First-principles data

[r2SCAN + dilute-defect thermodynamics] Os2Al3 [I4/mmm], 0.2 at.% excess Al (remark: this method missed its lab check on diffusion in compounds; a lower path may exist; uses lower magnetic states in which it wasn't relaxed): total effective activation energy (vacancy formation plus migration) for diffusion perpendicular to the c axis by Os vacancies at 300 °C = 3.59 eV, effective E_a of diffusion by the divacancy mechanism at 300 °C, basal plane, sum of formation and migration energies = 4.85 eV, basal-plane apparent activation energy for diffusion by the Os interstitial mechanism at 300 °C, formation plus migration = 8.17 eV